Computed values

* Mo(2,4-pentanedionate)3 surface species on (110)-oriented molybdenum, acac: acetylacetonate: optB88-vdW//rev-vdW-DF2 (remark: the same calculation in rev-vdW-DF2 missed its lab check on binding energies) adsorption Gibbs free energy ΔG_ads(T, p) at T = 200 °C and p = 10 Pa, harmonic approximation -4.73 eV, adsorption Gibbs free energy ΔG_ads(T, p) at T = 300 °C and p = 10 Pa, harmonic approximation -4.31 eV, adsorption Gibbs free energy ΔG_ads(T, p) at T = 400 °C and p = 10 Pa, harmonic approximation -3.90 eV